Simulation summary

Calculations on a sheet of Re2CrMoO12 with AM05 yield a N(E) within ~0.4 eV of E$_F$ of 0.180 states/eV per atom and a spin polarization near the Fermi level of 12.65 %.